First-principles data

orthorhombic Ta3Al5 (Cmmm) was studied in PET-OMAD-S (machine-learned potential) (remark: without LO-TO splitting), where its highest zone-center phonon frequency equals 335 cm⁻¹.
SnSi3 (P-4m2) (+1.5% uniaxial strain along [100]) was studied in HSE, where its theoretical smallest direct gap equals 0.889 eV.
Within GGA-PBEsol, hexagonal ZrCo3Si2 (P6/mmm) is found to have a formation energy of -0.76 eV per atom.
Within GGA-PBEsol, rhombohedral In6GaP2As5 (R3m) is found to have a formation energy of -0.19 eV per atom.
Within GGA-PBEsol, rhombohedral AlB4N5 (R3m) (+0.5% biaxial strain parallel to (0001)) is found to have a lowest optical phonon at the zone centre (negative if imaginary) of 174.0 cm⁻¹, a mean lattice thermal conductivity at 300 K of 189.7 W/(m K), a lattice thermal conductivity across the c axis at 300 K of 248.1 W/(m K) and a mean lattice thermal conductivity at 300 K with a single isotope of each element of 228.6 W/(m K).
trigonal Hf2SnSe6 (P-3m1) (+1.5% biaxial strain parallel to (0001)) was studied in HSE06+D3, where its volume equals 26.5 Å³ per atom.
Within r²SCAN-L, tetragonal Mg4LaZn (P4/mmm) (remark: doubtful) is found to have a density of states within about 0.2 eV of the Fermi level of 0.465 states/eV per atom.
Ti2SiC (P63/mmc) was studied in GGA-PBEsol, where its resistivity from phonons at 300 K (in the basal plane) equals 13.50 μΩ cm, its resistivity from phonons at 300 K (along c) equals 14.64 μΩ cm, its electron-phonon coupling constant λ equals 0.297 and its electrons' mean free path at 300 K equals 10.01 nm.
monoclinic Nb10CoRh (C2/m) (+3% biaxial strain parallel to (100)) was studied in PET-OMat-S (machine-learned potential) (remark: without LO-TO splitting), where its highest zone-center phonon frequency equals 235 cm⁻¹.
rhombohedral SrHfF6 (R-3m) was studied in r²SCAN (remark: without LO-TO splitting), where its highest zone-center phonon frequency equals 622 cm⁻¹.
Within rVV10, rhombohedral ordered ScSi0.5Ge0.5Te3 (R3) is found to have a formation energy of -0.63 eV per atom.
trigonal MgYAu2Hg2 (P-3m1) (fixed MgYAu2Zn2 cell) was studied in HSE, where its density of states within about 0.2 eV of the Fermi level equals 0.362 states/eV per atom.
InAsS4 (I-4) was studied in GGA-PBEsol (remark: doubtful), where its hole mass (harmonic mean over directions) equals 0.889 m_e.
Within GGA-PBEsol, β-Sn (I41/amd) (+1% biaxial strain in the (110) plane) is found to have a density of states within about 0.2 eV of the Fermi level of 0.476 states/eV per atom, a mean Fermi velocity of 12.59 10⁵ m/s, a Drude plasma energy (mean over directions) of 8.993 eV, a resistivity times mean free path, ρλ (mean over directions) of 8.469 10⁻¹⁶ Ω m², an energy relative to the unstrained cell of 1.655 meV/atom and a mean in-plane stress, positive in tension of 0.984 GPa.
Within HLE17, orthorhombic ordered Si0.5Ge0.125Sn0.375 (Amm2) is found to have a theoretical band gap of 0.00 eV.
rhombohedral CaAgTeI (R-3m) was studied in LDA, where its formation energy equals -1.19 eV per atom.